DFT results

When a surface In atom (bonded to 5 O, and to F of the adsorbate; 1.7 Å below the adsorbate-free surface's top heavy atom) beside reacted HF (split into F (on In) and H (on O)) on hydroxylated bixbyite In2O3(111) surface with 3.4 bridging OH groups per nm² (adsorption density 0.56 nm⁻²) is calculated with r2SCAN ΔSCF on r2SCAN+rVV10 geometries (remark: its lab check passed, but had no case like this; its calibration, in a metal, may not carry over; other products may be lower), the core-level In 3d5/2 binding energy (from the vacuum level of the adsorbate-free surface, calibrated to one measured line) is 448.69 eV.